Simulation summary

With r2SCAN, we obtain for Ca2La2Rh (space group #123) a field gradient Vzz (La) of 2.41 ×10²¹ V/m², a field gradient's asymmetry (La) of 0.10, a quadrupole coupling size (La) of 12.0 MHz, a highest NQR line (La) of 2.57 MHz, a field gradient Vzz (Rh) of -16.5 ×10²¹ V/m² and a field gradient's asymmetry (Rh) of 0.00.

Calculations on MgV2Pt9 (space group P4/mmm) with r2SCAN yield a volume of 14.9 Å³ per atom.

With r2SCAN, we obtain for CaRh3Sn2 (space group #191) a mean Bader charge (Ca) of 1.47 e, a mean Bader charge (Rh) of -0.76 e and a mean Bader charge (Sn) of 0.40 e.

With r2SCAN+rVV10, we obtain for Pu2Se3 (space group #62) an electrons per atom (filled shells, Pu 6d) of 2.1, an electrons per atom (filled shells, Pu 5f) of 5.3, a band centre from the Fermi level (filled shells, Pu 5f) of -1.17 eV, an electrons per atom (filled shells, Se 4p) of 4.4 and a band centre from the Fermi level (filled shells, Se 4p) of -3.09 eV.

With r2SCAN, we obtain for Ag2TiTeO6 (space group #146) a field gradient Vzz (Ti) of 2.25 ×10²¹ V/m², a field gradient's asymmetry (Ti) of 0.00, a quadrupole coupling size (Ti) of 13.5 MHz, a highest NQR line (Ti) of 2.89 MHz, a field gradient Vzz (Te) of 1.71 ×10²¹ V/m² and a field gradient's asymmetry (Te) of 0.00.

With r2SCAN, we obtain for ZrTiNb3 (space group #63) a field gradient Vzz (Zr) of 1.79 ×10²¹ V/m², a field gradient's asymmetry (Zr) of 0.21, a quadrupole coupling size (Zr) of 7.63 MHz, a highest NQR line (Zr) of 2.27 MHz, a field gradient Vzz (Ti) of -0.20 ×10²¹ V/m² and a field gradient's asymmetry (Ti) of 0.55.

With r2SCAN, we obtain for Rb2KZnF6 (space group I4/m) a magnetisation of 0.068 T and a spin polarisation at Fermi level of -100 %.

With r2SCAN, we obtain for Nb5Se8 (space group #194) a nearest neighbours (Nb–Se) of 2.58 Å.

With r2SCAN, we obtain for La2Zn3InGa4 (space group #115) an electrons per atom (filled shells, In 5s) of 1.0, a band centre from the Fermi level (filled shells, In 5s) of -6.61 eV, an electrons per atom (filled shells, In 5p) of 2.2, a band centre from the Fermi level (filled shells, In 5p) of -3.80 eV, an electrons per atom (filled shells, Ga 4s) of 1.2 and a band centre from the Fermi level (filled shells, Ga 4s) of -6.55 eV.

With r2SCAN, we obtain for TiNbPt6 (space group #123) a plasma frequency of 2.94 eV, a rms Fermi velocity of 2.58 ×10⁵ m/s, a resistivity times mean free path of 16.6 ×10⁻¹⁶ Ω m², a lowest plasma frequency of 2.87 eV, a highest plasma frequency of 2.98 eV and a resistivity times mean free path along best axis of 16.6 ×10⁻¹⁶ Ω m².

With r2SCAN, we obtain for Zr5IrZn4 (space group P4/mmm) a unscreened plasma energy of free electrons of 2.89 eV, a least unscreened plasma energy over polarisations of 1.84 eV, a lowest plasmon of 15.39 eV, a sunlight absorbed by an opaque piece of 44 %, a daylight through a 10 nm film of 20 % and a width of hyperbolic range of 0.00 eV.

With r2SCAN, we obtain for Y2NiGa2 (space group #12) an interband ε2 (3 eV) of 10 and an interband ε2 (5 eV) of 8.1.